Simulation summary

[r²SCAN] CoB (cobalt monoboride) (Cmcm, #63), +2.4% strain applied along the [100] axis: lowest optical phonon at the zone centre (negative if imaginary) = 180.7 cm⁻¹
[GGA-PBEsol] ThTc2Si2 (I4/mmm, #139), (001) biaxial strain, ε = -1.6%: lowest optical phonon at the zone centre (negative if imaginary) = 101.3 cm⁻¹
[PET-MAD-S 1.6 (machine-learned potential)] PtS (P42/mmc), +1.5% biaxial strain in the (001) plane, other dimensions held: lowest optical phonon at the zone centre (negative if imaginary) = 107.0 cm⁻¹
[MACE-MPA-0+D3(BJ) (machine-learned potential)] LiInSe2 (lithium selenoindate) (P-4m2, #115): lowest optical phonon at the zone centre (negative if imaginary) = 52.35 cm⁻¹